amorphous SiO2 with 4.1×10¹⁴ OH/cm², reaction [C5H13O2Si]* + Ru(chd)(CO)3 → [C5H13O2Si]Ru(chd)(CO)2* + CO (Ru(chd)(CO)3 = tricarbonyl(1,3-cyclohexadiene)ruthenium) at a full inhibitor layer of trimethoxy(propyl)silane (bound by Si(nPr)(OMe)3 + H* → SiC5H13O2* + CH4O; 2.8 per nm²), 1.45 nm² periodic slab, gas held at 10 Pa | transition-state theory on ωB97M-V//r2SCAN+rVV10 (remark: not checked against measurements; an unconfirmed saddle; one patch of a glass that a learned potential made; the slab has a lower form; with estimated vibrations) | log₁₀ of the net reaction rate per surface site (s⁻¹) at 150 °C, side reactions ignored: -14.6 | log₁₀ of the net reaction rate per surface site (s⁻¹) at 250 °C, side reactions ignored: -11.8 | log₁₀ of the net reaction rate per surface site (s⁻¹) at 350 °C, side reactions ignored: -10.0
NH2/NH-terminated amorphous Si3N4 (4.3 NH2/nm², 4.3 NH/nm²), reaction [C2H2N3]* + Mo(CO)6 → [C2H2N3]Mo(CO)5* + CO at a full inhibitor layer of 1,2,4-triazole (bound by triazole + NH2* → C2H2N3* + NH3; 3.4 per nm²), less one molecule per cell,, 1.16 nm² periodic slab, gas held at 10 Pa | transition-state theory on ωB97M-V//r2SCAN+rVV10 (remark: not checked against measurements; its edge-sharing tetrahedra may be unusually reactive; one patch of a glass that a learned potential made; the slab has a lower form; with estimated vibrations) | log₁₀ of the net reaction rate per surface site (s⁻¹) at 150 °C, side reactions ignored: -6.2 | log₁₀ of the net reaction rate per surface site (s⁻¹) at 250 °C, side reactions ignored: -4.9 | log₁₀ of the net reaction rate per surface site (s⁻¹) at 350 °C, side reactions ignored: -4.1